Calculated properties

When cubic MgRhCuGa [F-43m, no. 216] is calculated with hybrid DFT (HSE06), the energy of formation is -0.49 eV/atom. We ran hybrid DFT (HSE06) on KLiZrF6 [P312] and found that its energy of formation is -3.57 eV/atom. We ran PET-MAD-S 1.6 (machine-learned potential) on tetragonal Fr2CsH3 [I4/mmm, no. 139] and found that its energy of formation is -0.15 eV/atom. We ran DFT (r2SCAN) on Bi2S2Se [Pnnm] and found that its energy of formation is -0.37 eV/atom.